Simulation summary

Formula; Symmetry; System; Method; Remark; Result; measured
Sr2Mg4InGa3; P-4m2; neutral antisite indium on the gallium sublattice (In_{Ga}) (4-fold site), 30-atom cell, from the pure elements; DFT-PBEsol; -; formation energy -0.14 eV; -
Ru3Rh2CoAl6; Immm; neutral antisite cobalt on the ruthenium sublattice (Co_{Ru}) (site 2 of 2), 24-atom cell, from the pure elements; DFT-HSE06; doubtful: it includes the strain energy of another functional's geometry; formation energy 0.93 eV; -
A15 Cr3Ge; -; nickel substituting for chromium (Ni_{Cr}), 1 in 24; DFT-r2SCAN; -; "lattice constant a 4.547 Å; ⟨d_NN⟩ (dopant site, 14-fold coordination) 2.652 Å; ΔV/V (per-atom volumes) 0.054 %"; -
(100) Ag2ClBr surface; Fmm2; 5.6 Å film; DFT-HSE06; -; E_vac − E_VBM 6.82 eV; -
YInBi2; -; slab cut parallel to the (110) plane, about 9 Å thick, with Sc for the outermost Y; DFT-HSE06; doubtful; mean density of states in a window of roughly ±0.2 eV centred on E_F 0.350 states/eV per atom; -
(100) Ga5As4Sb surface; I-4m2; 4.1 Å film; HISS; -; E_vac − E_VBM 5.44 eV; -
W2S3Te; C2/m; 2D sheet, 3 layers; DFT (LDA); -; calculated band gap 0.73 eV; -
monocalcium aluminate (CaAl2O4); P21/m; (010)-oriented surface, 3.8 Å film; PET-OMat-S (machine-learned potential); -; E_surf 0.84 J/m²; -
V3Se3S; Cm; -; DFT-r2SCAN; doubtful: the cell and its end members may not have kept one structure; ΔE_mix vs. C2/m V3Se4 and C2/m V3S4 -88.05 meV atom⁻¹; -
(100) InAl4N5 surface; I-4; 10.6 Å film; DFT-PBEsol; -; electron affinity (EA) 5.14 eV; -
Au3Ag; Pmm2; -; DFT-r2SCAN; -; "reflectivity at 589 nm 79.78 %; n at 589 nm 0.627; 589 nm extinction coefficient 3.124; n at 193 nm 1.364; 193 nm extinction coefficient 1.334"; -
15R-zinc(II) sulfide; -; tellurium substituting for sulfur (Te_{S}) (site 1 of 5), 1 in 15; rev-vdW-DF2; -; "calculated largest energy gap near the Fermi level 1.636 eV; calculated E_LUMO − E_HOMO 1.636 eV"; undoped ZnS (β (cubic)): band gap 3.6 eV (direct)
In2PAs; Pmm2; neutral indium vacancy (V_{In}) (site 1 of 5), 32-atom cell, from the pure elements; BEEF-vdW; doubtful: it includes the strain energy of another functional's geometry; formation energy 2.50 eV; -
ZrPtIn5; P4/mmm; neutral interstitial carbon atom (C_{i}), 28-atom cell, from the pure elements; DFT-PBEsol; -; formation energy 2.91 eV; -
FeCoNi3; I4mm; -; DFT-PBEsol; -; "C13 173.2 GPa; C33 316.8 GPa; C44 135.9 GPa; largest on-site spin moment 2.512 Bohr magnetons; Poisson's ratio (Voigt–Reuss–Hill average) 0.306; longitudinal wave speed c_L in a polycrystal 6.197 km/s"; -
BaSrGeO4; P21/m; -; MACE-MPA-0 (machine-learned potential); -; ΔH_f -2.60 eV/atom; -
Ba2SrIn2P4; C2/m; -; MACE-MPA-0+D3(BJ) (machine-learned potential); -; ΔH_f -0.81 eV/atom; -
(110) WIr2Ga surface; P4/mmm; 4.0 Å film; DFT (LDA); -; work function Φ 4.95 eV; -
Ti2Cr2C3; R-3m; (10-11) surface, 12.7 Å film; DFT-r2SCAN; -; "mean density of states in a window of roughly ±0.2 eV centred on E_F 0.580 states/eV per atom; near-E_F spin polarization 24.57 %; largest on-site spin moment 1.804 Bohr magnetons"; -
Hf2Zr2S5Te3; P1; neutral Te-on-S antisite (site 4 of 5), 24-atom cell, from the pure elements; r²SCAN+rVV10+SOC; doubtful: it includes the strain energy of another functional's geometry; formation energy 1.43 eV; -
(010) Sc2AlNbO7 surface; Cm; 4.4 Å film; DFT-PBEsol; -; E_surf 1.35 J/m²; -
Mo6Ni7; R-3m; -; DFT-HSE06; -; mean density of states in a window of roughly ±0.4 eV centred on E_F 0.782 states/eV per atom; -
CdAl4Sb4S; Cm; bismuth substituting for antimony (Bi_{Sb}) (site 2 of 4), 1 in 12; rMGGAC; -; "calculated largest energy gap near the Fermi level 1.425 eV; calculated E_LUMO − E_HOMO 1.425 eV"; -
SrPd4Al8; C2/m; neutral antisite palladium on the aluminum sublattice (Pd_{Al}) (10-fold site), 26-atom cell; DFT-r2SCAN; -; mean density of states in a window of roughly ±0.4 eV centred on E_F 0.329 states/eV per atom; -